crystal & space group & system & functional & smallest vertical energy difference, up to 5 eV, between the electron band and the next band near the conduction band edge in HSE06 [eV] \\
\hline
TeO3 (tellurium trioxide) & P42/mnm & - & DFT-HSE06 & 1.50 \\
Mg2Zn2InNS4 & Pca21 & - & DFT-HSE06 & 1.74 \\
CdIn3GeN5 & C2221 & carriers: electrons & DFT-HSE06 & 2.49 \\
In4GaN5 & P21 & carriers: electrons & DFT-HSE06 & 2.36 \\
CdIn2GeN4 & I-42m & - & DFT-HSE06 & 2.85 \\
wurtzite CdS & P63mc & - & DFT-HSE06 & 1.55 \\